First-principles data

At the PBEsol at r2SCAN's lattice level, a S–S defect pair (S_C–S_C) in 4H-silicon carbide in P6₃mc (4H polytype, charge 0, Cs symmetry) shows an average S–Si bond length over 3 bonds to the defect S of 2.174 angstrom.